Relaxed structures from a DFT study of Cu on Al's site at the As core of the 30° Shockley partial in AlAs (F-43m)

They can include metastable forms and reference structures, such as a clean host or a free molecule. Learned potentials proposed many of the starting structures, and made any amorphous part.

The defect in the dipole's cell (Al287As288Cu, charge -2), relaxed in r2SCAN:
576
Lattice="21.4726 -19.6914 0.9582 20.3661 19.6914 -0.876 0 0 16.0645" pbc="T T T"
As 12.511 9.417 -0.382
Al 14.847 10.226 -0.259
Al 28.77 10.246 -0.311
As 17.209 6.133 -0.212
As 24.184 6.131 -0.177
Al 19.529 6.944 -0.177
Al 26.495 6.949 -0.231
As 19.511 9.405 -0.188
As 26.466 9.404 -0.233
Al 21.831 10.222 -0.182
As 14.877 12.693 -0.23
Al 17.21 13.509 -0.154
Al 24.151 13.501 -0.174
Al 24.249 3.674 -0.121
As 21.835 12.681 -0.144
As 17.277 15.97 -0.063
As 24.176 15.958 -0.094
Al 15.166 0.382 0.043
Al 22.057 0.397 0.025
Al 19.611 16.805 -0.039
As 12.945 -0.46 0.061
Al 26.905 -2.861 0.221
Al 13.027 -2.862 0.297
As 29.342 -6.95 0.38
As 31.692 -3.595 0.369
Al 10.746 -6.277 0.469
Al 31.671 -6.082 0.471
As 10.789 -3.878 0.478
As 8.405 -7.009 0.597
Al 6.114 -2.894 0.714
Al 34.047 -2.819 0.826
As 6.134 -0.429 0.873
Al 3.91 0.442 0.968
As 41.279 -0.422 1.067
Al 38.981 0.41 1.13
As 34.212 -0.374 1.226
As 4.238 2.888 1.208
Al 6.613 3.675 1.261
As 6.657 6.143 1.372
Al 34.544 3.752 1.476
As 34.585 6.201 1.513
Al 9.008 6.93 1.539
As 11.432 2.801 1.636
As 32.236 3.022 1.635
Al 11.346 10.263 1.603
As 13.7 6.129 1.696
Al 29.953 7.012 1.658
As 29.938 9.455 1.678
As 9.586 -0.61 1.761
Al 13.746 3.656 1.756
Al 27.72 3.684 1.827
As 20.703 6.131 1.839
As 27.662 6.144 1.77
Al 16.026 6.943 1.78
Al 23.019 6.946 1.831
As 16.019 9.41 1.762
As 22.992 9.404 1.822
Al 18.346 10.224 1.817
Al 25.307 10.221 1.783
As 25.301 12.675 1.817
As 30.08 -0.427 1.918
As 18.448 2.858 1.88
As 25.418 2.859 1.891
Al 20.762 3.671 1.898
As 18.364 12.687 1.856
Al 20.688 13.508 1.874
Al 23.064 16.804 1.939
As 23.253 -0.422 2.034
Al 11.806 0.37 2
Al 25.557 0.402 2.002
As 20.742 15.969 1.962
As 16.31 -0.416 2.096
Al 18.599 0.403 2.054
As 18.76 -16.818 2.208
Al 21.077 -15.988 2.17
As 21.146 -13.527 2.246
Al 21.136 -6.147 2.249
As 21.078 -3.692 2.177
Al 16.429 -2.868 2.213
Al 23.392 -2.876 2.18
Al 16.528 -12.687 2.307
Al 23.472 -12.71 2.253
As 16.531 -10.234 2.331
As 23.493 -10.248 2.281
Al 18.844 -9.419 2.285
Al 25.822 -9.434 2.323
As 18.821 -6.964 2.266
As 25.812 -6.971 2.294
As 14.141 -3.718 2.314
As 28.097 -3.688 2.27
Al 30.42 -2.829 2.305
Al 32.213 0.67 2.302
Al 14.183 -6.161 2.356
Al 28.14 -6.147 2.364
Al 9.574 -2.989 2.398
As 30.495 -10.276 2.465
Al 11.894 -9.442 2.467
As 11.88 -7 2.498
As 32.839 -6.945 2.511
Al 7.245 -6.197 2.616
Al 35.184 -6.16 2.726
As 7.261 -3.753 2.675
Al 7.52 0.4 2.744
As 35.241 -3.697 2.815
Al 37.595 -2.886 2.911
As 2.834 -0.423 2.985
Al 0.549 0.419 3.039
As 37.818 -0.43 3.116
Al 35.517 0.375 3.216
As 7.819 2.821 3.266
As 35.664 2.857 3.445
Al 33.432 7 3.542
Al 10.201 3.575 3.577
As 10.18 6.07 3.581
As 12.511 9.413 3.635
Al 31.141 3.827 3.676
As 31.102 6.259 3.663
Al 12.509 6.929 3.681
Al 28.78 10.252 3.702
As 14.935 2.848 3.817
As 28.886 2.861 3.824
As 17.206 6.127 3.805
As 24.19 6.136 3.837
Al 19.529 6.943 3.841
Al 26.5 6.96 3.782
As 19.513 9.405 3.827
As 26.472 9.416 3.782
Al 14.845 10.229 3.759
Al 21.834 10.225 3.834
As 14.868 12.698 3.789
Al 24.167 13.512 3.841
As 21.944 2.857 3.915
Al 17.262 3.663 3.872
Al 24.25 3.677 3.892
As 21.848 12.687 3.871
Al 17.202 13.508 3.866
As 24.222 15.975 3.918
As 26.688 -0.42 4.044
Al 22.092 0.401 4.034
Al 28.991 0.383 3.963
As 17.259 15.97 3.962
Al 19.591 16.803 3.982
As 19.8 -0.421 4.053
Al 15.071 0.394 4.063
As 22.222 -16.81 4.173
Al 17.601 -15.995 4.231
Al 24.558 -15.985 4.18
As 17.61 -3.699 4.214
As 24.575 -3.697 4.211
Al 19.911 -2.875 4.179
Al 26.895 -2.867 4.244
As 12.737 -0.432 4.178
As 17.669 -13.53 4.3
As 24.629 -13.523 4.266
Al 19.985 -12.707 4.262
Al 26.968 -12.713 4.326
As 20.002 -10.245 4.29
As 26.997 -10.244 4.345
Al 22.323 -9.428 4.285
As 15.357 -6.981 4.346
As 22.306 -6.968 4.265
Al 17.662 -6.151 4.279
Al 24.63 -6.155 4.288
Al 12.961 -2.878 4.301
As 13.069 -10.252 4.444
Al 15.377 -9.428 4.355
Al 29.334 -9.425 4.448
As 29.345 -6.945 4.396
As 31.706 -3.587 4.381
Al 10.694 -6.138 4.493
Al 31.675 -6.078 4.485
As 10.646 -3.658 4.508
As 8.397 -6.991 4.612
Al 6.184 -2.895 4.725
Al 34.085 -2.85 4.829
As 6.433 -0.429 4.828
Al 32.282 0.668 4.891
Al 4.101 0.411 4.95
As 41.21 -0.424 5.101
Al 38.917 0.413 5.169
As 4.269 2.871 5.215
As 34.421 -0.441 5.26
Al 6.626 3.669 5.27
As 6.665 6.139 5.376
Al 34.567 3.757 5.478
As 34.593 6.204 5.532
Al 9.011 6.927 5.556
Al 11.346 10.264 5.619
As 11.392 2.785 5.695
As 32.279 3 5.654
As 13.691 6.114 5.721
Al 29.948 7.021 5.688
As 29.937 9.462 5.699
Al 13.737 3.64 5.8
Al 27.711 3.688 5.817
As 27.657 6.149 5.783
Al 16.024 6.936 5.8
Al 23.022 6.945 5.845
As 16.017 9.403 5.776
As 22.992 9.403 5.838
Al 18.345 10.221 5.833
Al 25.307 10.217 5.801
As 25.297 12.671 5.839
As 18.459 2.858 5.899
As 25.41 2.86 5.905
Al 20.772 3.672 5.914
As 20.706 6.131 5.854
As 18.367 12.684 5.868
Al 20.691 13.508 5.886
Al 23.071 16.81 5.942
As 16.325 -0.423 6.047
As 30.275 -0.361 5.961
Al 18.617 0.403 6.033
Al 25.528 0.403 6.034
As 20.749 15.969 5.967
As 23.235 -0.425 6.065
As 18.744 -16.816 6.227
Al 21.065 -15.986 6.189
As 21.079 -3.694 6.203
Al 16.437 -2.877 6.208
Al 23.391 -2.878 6.201
As 21.14 -13.524 6.264
Al 16.535 -12.688 6.325
Al 23.465 -12.701 6.272
As 23.493 -10.24 6.298
Al 18.847 -9.42 6.305
Al 25.823 -9.425 6.342
As 18.823 -6.966 6.291
As 25.82 -6.961 6.311
Al 21.138 -6.15 6.269
As 14.142 -3.717 6.288
As 28.122 -3.664 6.282
Al 30.45 -2.793 6.317
Al 11.667 0.381 6.26
As 16.535 -10.236 6.356
As 11.884 -7.006 6.449
Al 14.188 -6.167 6.353
Al 28.15 -6.13 6.378
As 30.497 -10.28 6.477
Al 11.896 -9.448 6.452
As 32.836 -6.945 6.527
Al 7.241 -6.21 6.646
Al 9.548 -3.007 6.642
As 7.237 -3.767 6.729
Al 35.179 -6.159 6.752
As 35.227 -3.695 6.857
Al 37.579 -2.879 6.939
As 2.873 -0.414 6.928
Al 0.577 0.419 7.006
Al 7.376 0.435 6.97
As 37.766 -0.42 7.177
As 9.549 -0.604 7.265
Al 35.466 0.435 7.305
As 7.785 2.859 7.305
As 35.663 2.894 7.474
Al 10.185 3.595 7.646
As 10.172 6.084 7.602
Al 33.426 7.01 7.557
Al 31.12 3.763 7.667
As 31.111 6.213 7.67
Al 12.507 6.935 7.707
As 12.512 9.417 7.651
Al 28.771 10.243 7.722
As 14.961 2.854 7.839
As 28.853 2.886 7.83
As 17.213 6.138 7.823
Al 26.496 6.949 7.801
As 19.513 9.408 7.844
As 26.466 9.405 7.8
Al 14.848 10.225 7.775
As 14.877 12.692 7.802
Al 29.027 0.436 7.914
As 21.943 2.855 7.936
Al 17.276 3.678 7.89
Al 24.252 3.675 7.911
As 24.185 6.132 7.855
Al 19.535 6.947 7.857
Al 21.833 10.224 7.851
As 21.837 12.683 7.888
Al 17.21 13.508 7.879
Al 24.154 13.503 7.86
As 24.178 15.96 7.937
As 26.727 -0.41 8.033
As 17.277 15.969 7.969
Al 19.611 16.805 7.994
As 12.991 -0.459 8.148
As 19.761 -0.417 8.075
Al 15.236 0.406 8.068
Al 22.065 0.398 8.057
As 22.23 -16.811 8.179
Al 24.567 -15.988 8.186
As 17.591 -3.692 8.232
As 24.584 -3.691 8.227
Al 19.897 -2.872 8.196
Al 17.607 -15.988 8.256
As 17.672 -13.525 8.321
As 24.632 -13.525 8.273
Al 19.987 -12.704 8.282
Al 26.972 -12.722 8.339
As 20.006 -10.244 8.309
Al 22.327 -9.426 8.305
As 22.312 -6.966 8.283
Al 17.65 -6.146 8.296
Al 24.635 -6.15 8.305
Al 13.026 -2.917 8.32
Al 26.906 -2.861 8.254
As 26.997 -10.251 8.358
Al 15.366 -9.422 8.37
As 15.341 -6.971 8.363
As 29.34 -6.947 8.41
As 31.691 -3.595 8.401
As 13.049 -10.229 8.463
Al 29.332 -9.426 8.46
Al 10.751 -6.296 8.506
Al 31.671 -6.081 8.503
As 10.783 -3.888 8.517
As 8.405 -7.01 8.631
Al 6.115 -2.894 8.753
Al 34.047 -2.819 8.859
As 6.163 -0.424 8.901
Al 3.924 0.442 8.998
As 41.279 -0.423 9.101
Al 38.981 0.41 9.163
As 4.241 2.888 9.24
As 34.211 -0.374 9.258
Al 6.613 3.679 9.317
As 6.658 6.147 9.403
Al 34.544 3.752 9.509
As 34.585 6.201 9.546
Al 9.006 6.941 9.579
Al 11.347 10.266 9.637
As 11.434 2.806 9.7
As 32.236 3.023 9.668
As 13.702 6.134 9.736
Al 29.954 7.013 9.691
As 29.939 9.457 9.712
As 9.623 -0.604 9.798
Al 13.752 3.663 9.82
As 27.662 6.145 9.803
Al 16.03 6.946 9.82
As 16.021 9.412 9.796
Al 25.309 10.223 9.817
As 18.453 2.86 9.921
As 25.418 2.86 9.925
Al 20.766 3.673 9.933
Al 27.72 3.684 9.86
As 20.705 6.132 9.873
Al 23.021 6.948 9.864
As 22.994 9.406 9.855
Al 18.347 10.226 9.851
As 18.366 12.688 9.888
As 25.304 12.678 9.851
Al 20.69 13.509 9.907
As 30.08 -0.427 9.951
Al 25.557 0.403 10.035
As 20.744 15.97 9.994
Al 23.067 16.805 9.974
As 16.307 -0.412 10.132
As 23.253 -0.421 10.07
Al 11.841 0.38 10.13
Al 18.599 0.404 10.081
As 18.76 -16.818 10.241
Al 21.077 -15.988 10.203
As 21.078 -3.691 10.213
Al 16.428 -2.866 10.239
Al 23.393 -2.875 10.214
As 21.145 -13.527 10.28
Al 16.528 -12.687 10.342
Al 23.472 -12.71 10.288
As 23.493 -10.247 10.315
Al 18.845 -9.418 10.319
As 18.822 -6.963 10.302
As 25.812 -6.971 10.328
Al 21.137 -6.147 10.282
As 14.139 -3.71 10.347
As 28.097 -3.687 10.302
Al 30.42 -2.83 10.338
Al 32.213 0.67 10.335
As 16.532 -10.234 10.367
Al 25.822 -9.434 10.357
Al 14.183 -6.156 10.383
Al 28.14 -6.147 10.396
As 30.494 -10.268 10.491
Al 11.895 -9.438 10.502
As 11.88 -6.995 10.54
As 32.84 -6.942 10.542
Al 9.583 -2.999 10.456
Al 7.248 -6.196 10.653
As 7.264 -3.75 10.709
Al 35.184 -6.159 10.758
As 35.241 -3.696 10.847
Al 7.528 0.42 10.79
Al 37.595 -2.885 10.943
As 2.845 -0.422 11.014
As 37.817 -0.43 11.148
Al 0.557 0.418 11.068
Al 35.517 0.375 11.248
As 7.84 2.834 11.299
As 35.664 2.858 11.477
As 10.178 6.092 11.603
Al 33.432 7.003 11.575
Al 10.238 3.598 11.687
Al 31.141 3.828 11.708
As 31.102 6.26 11.696
Al 12.508 6.938 11.726
As 12.514 9.421 11.667
Al 28.782 10.258 11.735
As 17.208 6.13 11.841
Al 26.5 6.962 11.815
As 26.473 9.418 11.814
Al 14.846 10.233 11.793
As 14.87 12.702 11.821
As 14.932 2.848 11.862
As 21.944 2.857 11.95
As 28.886 2.861 11.857
Al 17.249 3.664 11.91
Al 24.249 3.677 11.925
As 24.19 6.136 11.87
Al 19.529 6.944 11.874
As 19.515 9.407 11.86
Al 21.835 10.226 11.867
As 21.849 12.688 11.903
Al 17.203 13.511 11.899
Al 24.168 13.513 11.876
Al 28.99 0.384 11.996
As 17.26 15.972 11.994
As 24.224 15.976 11.951
Al 19.593 16.803 12.014
As 19.789 -0.418 12.087
As 26.687 -0.42 12.077
Al 15.017 0.381 12.096
Al 22.083 0.401 12.066
As 22.224 -16.811 12.204
Al 24.56 -15.987 12.215
As 17.601 -3.692 12.248
As 24.574 -3.697 12.245
Al 19.903 -2.872 12.211
Al 17.601 -15.994 12.263
As 17.669 -13.529 12.334
As 24.632 -13.524 12.298
Al 19.985 -12.706 12.296
As 20.002 -10.244 12.324
Al 22.323 -9.427 12.319
As 22.306 -6.967 12.299
Al 24.63 -6.155 12.322
Al 17.656 -6.143 12.311
Al 26.895 -2.868 12.278
Al 12.955 -2.798 12.324
As 12.714 -0.382 12.279
Al 26.972 -12.715 12.365
As 26.999 -10.245 12.377
Al 15.375 -9.419 12.387
As 15.352 -6.972 12.378
As 29.345 -6.944 12.428
As 31.706 -3.586 12.413
As 13.069 -10.249 12.478
Al 29.335 -9.424 12.481
Al 10.693 -6.108 12.532
Al 31.676 -6.077 12.517
As 8.402 -6.986 12.647
As 10.651 -3.632 12.563
Al 6.188 -2.893 12.767
Al 34.085 -2.849 12.861
As 6.443 -0.431 12.864
Al 32.282 0.669 12.924
Al 4.114 0.41 12.983
As 41.213 -0.423 13.129
Al 38.92 0.413 13.199
As 4.271 2.87 13.246
As 34.421 -0.441 13.292
Al 6.634 3.657 13.312
As 6.671 6.132 13.408
Al 34.567 3.757 13.51
As 34.593 6.205 13.564
Al 9.018 6.93 13.59
As 11.379 2.711 13.691
As 32.279 3 13.687
Al 29.948 7.023 13.72
As 29.937 9.464 13.731
Al 11.347 10.266 13.652
Al 13.652 3.622 13.819
Al 27.71 3.689 13.849
As 13.694 6.112 13.75
As 27.657 6.149 13.816
Al 16.015 6.939 13.832
As 16.019 9.407 13.808
Al 25.305 10.216 13.833
As 18.453 2.858 13.932
As 25.409 2.86 13.937
Al 20.764 3.67 13.947
As 20.705 6.13 13.887
Al 23.019 6.944 13.878
As 22.99 9.401 13.871
Al 18.345 10.223 13.865
As 18.368 12.686 13.9
As 25.296 12.668 13.872
Al 20.692 13.509 13.918
As 30.275 -0.361 13.993
As 20.75 15.97 13.999
Al 23.073 16.81 13.975
As 16.303 -0.414 14.083
As 23.229 -0.424 14.096
Al 18.591 0.401 14.067
Al 25.524 0.402 14.065
Al 21.066 -15.986 14.22
As 21.073 -3.692 14.234
Al 16.413 -2.862 14.24
Al 23.386 -2.878 14.233
As 18.745 -16.816 14.258
As 21.141 -13.525 14.296
Al 23.467 -12.702 14.304
As 23.494 -10.24 14.33
Al 18.845 -9.416 14.337
As 18.819 -6.961 14.323
As 25.821 -6.961 14.343
Al 21.134 -6.147 14.301
As 14.122 -3.698 14.315
As 28.122 -3.666 14.315
Al 30.45 -2.793 14.35
Cu 11.608 0.369 14.302
Al 16.533 -12.684 14.357
As 16.533 -10.231 14.387
Al 25.825 -9.426 14.375
Al 14.18 -6.14 14.382
Al 28.151 -6.132 14.412
As 30.497 -10.276 14.509
Al 11.894 -9.439 14.483
As 11.882 -6.999 14.481
As 32.837 -6.942 14.56
Al 7.238 -6.204 14.678
Al 9.539 -2.923 14.7
Al 35.18 -6.157 14.785
As 7.244 -3.77 14.764
As 35.228 -3.694 14.889
Al 37.58 -2.878 14.971
As 2.872 -0.414 14.956
Al 0.578 0.418 15.036
Al 7.411 0.392 15.026
As 37.768 -0.419 15.207
As 9.604 -0.543 15.281
Al 35.468 0.435 15.336
As 7.785 2.839 15.337
As 35.663 2.894 15.506
Al 10.202 3.572 15.591
As 10.17 6.077 15.634
Al 33.426 7.011 15.588
Al 31.12 3.763 15.699
As 31.111 6.213 15.701
Al 12.499 6.932 15.725
As 14.94 2.842 15.849
Al 29.026 0.436 15.946
As 28.853 2.886 15.862
Al 17.247 3.669 15.915
As 21.941 2.854 15.967
As 19.753 -0.416 16.106
As 26.726 -0.411 16.063
As 22.23 -16.812 16.211
Al 24.568 -15.99 16.216
Al 19.888 -2.87 16.228
Al 17.608 -15.987 16.287
As 24.634 -13.526 16.304
Al 19.988 -12.703 16.313
As 20.006 -10.243 16.339
Al 22.326 -9.425 16.336
As 22.311 -6.966 16.314
Al 17.644 -6.14 16.328
Al 24.635 -6.15 16.336
As 17.582 -3.687 16.261
As 24.583 -3.691 16.257
As 17.672 -13.524 16.352
Al 26.977 -12.726 16.368
As 26.999 -10.253 16.391
Al 15.363 -9.414 16.401
As 15.334 -6.963 16.392
As 13.048 -10.228 16.492
Al 29.334 -9.43 16.494
